First-principles data

aqueous [MoF2(OH)4]²⁻, octahedral, triplet by ωB97M-V/SMD//B3LYP-D4 with no outer waters => lowest Wiberg bond order from Mo to F 0.41, highest Wiberg bond order from Mo to F 0.44, lowest Wiberg bond order from Mo to hydroxide 0.54, highest Wiberg bond order from Mo to hydroxide 0.71
[MoOF2(OH)3]²⁻ in aqueous solution, octahedral coordination, spin doublet by ωB97M-V/SMD//B3LYP-D4 with no outer waters => lowest Wiberg bond order from Mo to F 0.34, highest Wiberg bond order from Mo to F 0.43, Wiberg bond order from Mo to oxo 1.76, lowest Wiberg bond order from Mo to hydroxide 0.55, highest Wiberg bond order from Mo to hydroxide 0.64